First-principles data

| Crystal | Case | Theory | Remark | Result |
|---|---|---|---|---|
| reaction Ir(cod)(Cp)* → Ir(cod)* + (Cp)* on Ir(111) precovered with 1.2 (Cp) per nm² | 1.61 nm² cell, cod: 1,5-cyclooctadiene | rev-vdW-DF2 | this method missed its lab check on clean surfaces' barriers; any barrier to entering the layer is left out; DFT didn't follow the whole path | apparent activation energy relative to the gas-phase reactant 0.06 eV |
| the reaction MoCp(CO)2(NO)* → Mo(CO)2(NO)* + (Cp)* on Mo(110) precovered with 11.4 O per nm² | 1.75 nm² cell | RPBE//rev-vdW-DF2 | the layer has a lower arrangement that the search missed; the layer rearranges into a higher form than its reference, and a lower one may exist | apparent activation energy relative to the gas-phase reactant 3.42 eV |
| reaction Co(CH2CHCH2)(CO)3* → Co(CH2CHCH2)(CO)2* + CO* on Co/Si-terminated CoSi(100) precovered with 2.6 N(CH3)2 per nm² | 1.56 nm² cell | rev-vdW-DF2 | this method missed its lab check on clean surfaces' barriers | apparent activation energy relative to the gas-phase reactant -1.41 eV |
| Rh(acac)3* -> Rh(acac)2* + acac* on Rh(111), acac precoverage 0.6 per nm² | 1.57 nm² cell, acac: acetylacetonate | r2SCAN+rVV10//rev-vdW-DF2 | the same calculation in rev-vdW-DF2 missed its lab check on clean surfaces' barriers; any barrier to entering the layer is left out; an earlier saddle may be higher; the slab's lower magnetic state isn't used | apparent activation energy relative to the gas-phase reactant -1.64 eV |
| surface step Ni(PF3)4(ads) → Ni(PF3)3(ads) + PF3(ads) on Ni/Si-terminated NiSi(111) with a preadsorbed I coverage of 3.9 nm⁻² | 1.54 nm² cell | RPBE//rev-vdW-DF2 | - | apparent activation energy relative to the gas-phase reactant 1.45 eV |
| reaction NiCp(NO)* → Ni(NO)* + (Cp)* on Si-terminated NiSi2(111) precovered with 7.8 Cl per nm² | 1.15 nm² cell | rev-vdW-DF2 | this method missed its lab check on clean surfaces' barriers; the surface itself rearranges; the layer rearranges into a higher form than its reference, and a lower one may exist; any barrier to entering the layer is left out; only an estimate, as no saddle converged | apparent activation energy relative to the gas-phase reactant 0.74 eV |
| RuH2(PF3)4* → RuH2(PF3)3* + PF3* on Ru(0001) precovered with 7.5 O atoms/nm² | 1.59 nm² cell | r2SCAN+rVV10//rev-vdW-DF2 | the same calculation in rev-vdW-DF2 missed its lab check on clean surfaces' barriers; an earlier saddle may be higher; further bonds break past the saddle | apparent activation energy relative to the gas-phase reactant -1.53 eV |
| the reaction AlCl3* → AlCl2* + Cl* on Al/Ni-terminated NiAl(110) precovered with 3.0 (EtCp) per nm² | 1.64 nm² cell | r2SCAN+rVV10//rev-vdW-DF2 | the same calculation in rev-vdW-DF2 missed its lab check on clean surfaces' barriers; any barrier to entering the layer is left out | apparent activation energy relative to the gas-phase reactant -1.11 eV |
| bond scission in Co(CO)3(NO)* to give Co(CO)3* and NO* on Si-terminated CoSi2(111) with a pre-existing Co adlayer of 5.4 atoms per nm² | 1.12 nm² cell | r2SCAN+rVV10//rev-vdW-DF2 | the same calculation in rev-vdW-DF2 missed its lab check on clean surfaces' barriers | apparent activation energy relative to the gas-phase reactant -2.30 eV |
| dissociative step C2H2* → 2 CH* on the Si-terminated Mo3Si(110) slab precovered to 11.8 N nm⁻² | 1.35 nm² cell | optB88-vdW//rev-vdW-DF2 | the same calculation in rev-vdW-DF2 missed its lab check on clean surfaces' barriers; the layer has a lower arrangement that the search missed; the surface itself rearranges; the layer rearranges into a lower form than its reference; may include a further rebuilding of the surface; any barrier to entering the layer is left out | apparent activation energy relative to the gas-phase reactant -0.89 eV |
| the reaction Ru(C6H6)(chd)* → Ru(cyclo[CH2CHCHCHCHCH])(C6H6)* + H* on Al-terminated RuAl(100) precovered with 4.3 C2H5 per nm² | 1.61 nm² cell, chd: 1,3-cyclohexadiene | RPBE//rev-vdW-DF2 | - | apparent activation energy relative to the gas-phase reactant 2.60 eV; ΔE_a,app (covered − clean), with gas-phase reference states 1.26 eV |
| elementary step NH3* → NH2* + H* on RuSi(110) (CsCl structure, Ru/Si termination) precovered with 6.2 N nm⁻² | 0.97 nm² cell | rev-vdW-DF2 | this method missed its lab check on clean surfaces' barriers; the surface itself rearranges; any barrier to entering the layer is left out | apparent activation energy relative to the gas-phase reactant 0.06 eV |